First-principles data

Fe3Pd2Pt2Ni2 (space group Cm) by OFR2 (remark: doubtful: it includes the strain energy of another functional's geometry) → excess enthalpy over a mechanical mixture of C2/m Fe3Pt4Ni2 and C2/m Fe3Pd4Ni2 -8.009 meV atom⁻¹